Within rev-vdW-DF2//r2SCAN+rVV10, the reaction [C2H3O2]* + Hf(OtBu)4 → OtBu* + [C2H3O2]Hf(OtBu)3* (Hf(OtBu)4 = tetrakis(tert-butoxo)hafnium) at a full inhibitor layer of acetic acid (bound by AcOH + OH* → C2H3O2* + H2O; 6.7 per nm²) on amorphous HfO2 with 6.7×10¹⁴ OH/cm² (cell footprint 1.19 nm²) (remark: not checked against measurements; crowded by its periodic images; from a constrained structure, not a true saddle; one patch of a glass that a learned potential made; other bonds change too) is found to have an activation energy E_a referenced to the adsorbed state of 2.22 eV.

the reaction Ir(acac)(CO)2* → Ir(acac)(CO)* + CO* on Ir(111) precovered with 1.2 acac per nm² (1.61 nm² cell, acac: acetylacetonate) was studied in r2SCAN+rVV10//rev-vdW-DF2 (remark: the same calculation in rev-vdW-DF2 missed its lab check on clean surfaces' barriers), where its activation energy from the adsorbed reactant equals 0.54 eV, its transition-state energy referenced to the vapor-phase reactant equals -2.78 eV and its transition-state destabilisation relative to the clean surface, both energies referenced to the gas (positive = less stable) equals 0.43 eV.

The reaction Si-F + H2 → Si-H + HF of one molecule with one Si-F bond in fluorosilicate glass (SiOF) with 7% F (modelled as Si36F8O68) (at one 1.59 Å bond picked for a low transition state, with the attacked Si bonded to F at 1.59, O at 1.61, O at 1.61 and O at 1.61 Å, and the leaving F to 1 Si, at the transition state) was studied in r2SCAN+rVV10 (remark: the glass is a bond-switching model), where its atoms-in-molecules (AIM) charge on the Si undergoing attack equals 3.21 e, its net atomic charge of the leaving F from Bader analysis equals -0.78 e, its net Bader charge on the reacting molecule's attacking H equals -0.47 e and its AIM charge on the hydrogen atom being transferred equals 0.45 e.

Within r2SCAN ΔSCF, a Ga atom (neighbours O at 1.83, 1.85 and 1.86 Å; H at 1.69 Å; nearest metal In at 2.97 Å; 1.69 Å from the defect) at an O vacancy holding two H (charge +2; as one H on metal and a hydroxyl; the missing O was bonded to 2 In, 1 Ga and 1 Zn; nearest metals Ga at 1.9 Å, In at 2.2 Å, In at 2.6 Å, Zn at 2.6 Å and Zn at 3.5 Å) in amorphous InGaZnO4 of low density (4.75 g/cm³) (remark: not checked against measurements; a learned potential made the glass; without the cell's charged background, about 0.2 eV higher per unit of positive charge) is found to have a Ga 2p core-level binding energy shift relative to the Ga average in the defect-free film of 0.45 eV.

A C dopant on an Al site in wurtzite aluminum nitride (charge +1, atom: N with 1 C at 1.59 Å and 3 Al at 2.00 Å, 1.6 Å from the defect) was studied in DFT (r2SCAN), where its ground-state partial charge on nitrogen from Bader analysis equals -1.86 e and its shift in the QTAIM atomic charge of N from its value in the defect-free crystal equals 0.54 e.

the aqueous-phase ligand exchange equilibrium [Bi(H2O)8]³⁺ + NH2OH ⇄ [Bi(NH2OH)(H2O)7]³⁺ + H2O (ligand, in any protonation state: hydroxylamine) was studied in PBE0-D3(BJ)/SMD//B3LYP-D4 with no outer waters (remark: the same calculation in ωB97M-V/SMD missed its lab check; the method's mean absolute error on like measurements is 8.8 log units), where its log10 of the stability constant at 25 °C equals 4.0.

The etch step *RuOCl + *Cl → RuOCl2(g) (the Ru is an adatom, and takes Cl from the terrace) on Ru(0001) with 1.0 Cl per nm² on its terrace (1.01 nm² cell) was studied in r2SCAN+rVV10 (remark: not checked against measurements; the open-shell product is less sure), where its ΔE_r for forming the separated products equals 6.06 eV and its desorption energy of the product molecule equals 5.14 eV.

Within rev-vdW-DF2, H atom transfer from adsorbed CH3CH to the Si-terminated TaSi2(10-12) surface, leaving CH2CH* (remark: not checked against measurements) is found to have a ΔE_rxn (species adsorbed separately) of 0.01 eV.